First-principles data

| Crystal | Symmetry | System | Functional | Remark | Result | experiment |
|---|---|---|---|---|---|---|
| InBi | P4/nmm | (100) surface plane, film thickness 14.9 Å | DFT-PBE | - | mean distance to the closest neighbouring atom 3.125 Å; vertical distance between the film's topmost and bottommost nuclei 12.28 Å; closest atom–atom distance 3.096 Å | - |
| HfTaNbC3 | Imm2 | (010) surface, 9.0 Å film | PET-MAD-S 1.6 (machine-learned potential) | - | surface energy γ 1.61 J/m^2 | - |
| rutile VO2 | P42/mnm | (100) surface, 4.5 Å film | DFT-PBEsol | - | mean distance to the closest neighbouring atom 1.791 Å; vertical distance between the film's topmost and bottommost nuclei 4.149 Å; closest atom–atom distance 1.787 Å | - |
| TiWAlSn3 | Cc | - | PET-OMAD-S (machine-learned potential) | - | elastic Debye temperature θD 292.5 K | - |
| PtSeTe | P3m1 | (112̄0) surface plane, film thickness 9.8 Å | DFT (r2SCAN) | - | workfunction 4.79 eV | - |
| wurtzite GaAs | P6₃mc | (101̄0) surface plane, film thickness 13.9 Å | PBE0@PBE | - | E_vac − E_VBM 5.57 eV | GaAs (F-43m): ionisation energy 5.5 eV (photoemission threshold) |
| niningerite (MgS) | - | (001) surface plane, film thickness 7.8 Å | DFT-PBE | - | E_vac − E_VBM 5.58 eV | - |
| HfTiGe2Si2 | F222 | (110) surface, 4.3 Å film | DFT-PBEsol | - | electronic density of states near the Fermi level (within about 0.2 eV) 0.490 states/eV per atom | - |
| ordered Hf₀.₇₅Ti₀.₂₅S₂ | P2/m | - | PET-MAD-S 1.6+D3(BJ) (machine-learned potential) | - | cell volume per atom 21.5 Å³/atom | - |
| NbSnS₄ | P3m1 | neutral Sn self-interstitial, supercell size: 24 atoms, reference: pure elements | r2SCAN+D3(BJ) | - | defect formation enthalpy ΔHf 0.60 eV | - |
| PdNiGe2 | Pmc21 | - | DFT-PBEsol | - | cell volume per atom 14.5 Å³/atom | - |
| WMo₂S₆ | Cm | sheet, N = 2 layers | DFT (LDA) | doubtful | E_vac − E_VBM 5.68 eV | - |